DFT results

crystal; space group; case; method; remark; result
ZrO2; Pca21, #29; Pt-for-Zr substitution (Pt(Zr)); r2SCAN meta-GGA; -; "shortest Pt–O separation, defect charge +2 1.89 Å; Pt dopant offset from the lattice site at q = +2 0.34 Å; shortest Pt–O separation, defect charge -2 1.98 Å; Pt dopant offset from the lattice site at q = -2 0.88 Å; shortest Pt–O separation, defect charge -4 2.02 Å; Pt dopant offset from the lattice site at q = -4 1.26 Å"
MgO; Fm-3m; interstitial Pt; DD-RSH-CAM; the guest may have taken a host atom's site; shortest Pt–O separation, defect charge +4 1.96 Å
ZnInGaO4; R3m, #160; Pt-for-Zn substitution (Pt(Zn)); HSE06 hybrid DFT; -; "shortest Pt–O separation, defect charge +3 1.89 Å; Pt dopant offset from the lattice site at q = +3 0.22 Å; shortest Pt–O separation, defect charge +2 1.98 Å; Pt dopant offset from the lattice site at q = +2 0.19 Å; shortest Pt–O separation, defect charge +1 2.03 Å; Pt dopant offset from the lattice site at q = +1 0.32 Å"
rutile TiO2; P42/mnm, #136; Pt-for-Ti substitution (Pt(Ti)); HSE06 hybrid DFT; -; "shortest Pt–O separation, defect charge +2 1.93 Å; Pt dopant offset from the lattice site at q = +2 0.00 Å; shortest Pt–O separation, defect charge +1 1.92 Å; Pt dopant offset from the lattice site at q = +1 0.00 Å; shortest Pt–O separation, defect charge 0 1.98 Å; Pt dopant offset from the lattice site at q = 0 0.01 Å"
alpha-quartz SiO2; -; Pt in an interstitial position (Pt(i)); HSE06 hybrid DFT; -; "shortest Pt–O separation, defect charge +2 2.01 Å; shortest Pt–O separation, defect charge +1 2.05 Å; shortest Pt–O separation, defect charge 0 1.99 Å; shortest Pt–Si separation, defect charge -2 2.27 Å"
rhombohedral LaAlO3; R-3c; Pt on Al's site; DD-RSH-CAM; this charge state isn't settled; "shortest Pt–O separation, defect charge 0 1.99 Å; Pt dopant offset from the lattice site at q = 0 0.00 Å; shortest Pt–O separation, defect charge -1 2.13 Å; Pt dopant offset from the lattice site at q = -1 0.00 Å; shortest Pt–O separation, defect charge -3 1.94 Å; Pt dopant offset from the lattice site at q = -3 1.05 Å"
corundum-type Ga2O3; -; Pt-for-Ga substitution (Pt(Ga)); DD-RSH-CAM; this charge state isn't settled; "shortest Pt–O separation, defect charge 0 2.02 Å; Pt dopant offset from the lattice site at q = 0 0.09 Å; shortest Pt–O separation, defect charge -1 2.02 Å; Pt dopant offset from the lattice site at q = -1 0.08 Å"
hexagonal La2O3; P-3m1, #164; Pt in an interstitial position (Pt(i)); DD-RSH-CAM; -; "shortest Pt–O separation, defect charge +4 2.05 Å; shortest Pt–O separation, defect charge +2 2.00 Å; shortest Pt–O separation, defect charge 0 2.03 Å"
α-SnO; P4/nmm; Pt on Sn's site; DD-RSH-CAM; -; "shortest Pt–O separation, defect charge 0 2.00 Å; Pt dopant offset from the lattice site at q = 0 0.93 Å"